First-principles data

Within AM05, ordered Hf0.5Zr1.5Cu (space group P4mm) is found to have a calculated VBM–CBM gap of 0.00 eV.
Al4BNPAs3 (space group Cm) was studied in PET-MAD-S 1.6 (machine-learned potential), where its E_form equals -0.30 eV atom⁻¹.
Within BLYP, Sc5GaN6 (space group P2/m) is found to have a conduction-band effective mass of 0.25 m_0.
Cd2HgZnS4 (space group R3m) was studied in PET-MAD-S 1.6 (machine-learned potential), where its softest optical mode frequency at q = 0 (negative if unstable) equals 24.11 cm-1, its lattice thermal conductivity (κxx + κyy + κzz)/3 at 300 K equals 1.476 W/(m·K), its in-plane (⊥ c) lattice thermal conductivity at 300 K equals 1.870 W/(m·K), its c-axis lattice thermal conductivity at 300 K equals 0.687 W/(m·K) and its lattice thermal conductivity (κxx + κyy + κzz)/3 at 300 K with one isotope per element equals 1.500 W/(m·K).
Within MACE-MPA-0 (machine-learned potential), In3GaB2As6 (space group P3m1) is found to have an E_form of 0.10 eV atom⁻¹.
Within HSEsol, Ti2GaGe3 (space group Amm2) (+2.4% (001) biaxial strain) is found to have a calculated VBM–CBM gap of 0.00 eV.
Bi2P2Te4I3Br (space group Cm) was studied in LDA, where its V/N equals 32.0 Å³/atom.
InGa5Sb6 (space group P3m1) (-3% biaxial strain in the (10-10) plane, other dimensions held) was studied in r2SCAN, where its nearest-neighbor distance averaged over all atoms equals 2.613 angstrom, its minimum first-shell distance around In equals 2.713 angstrom and its longest center-to-vertex distance in the In coordination polyhedron equals 2.755 angstrom.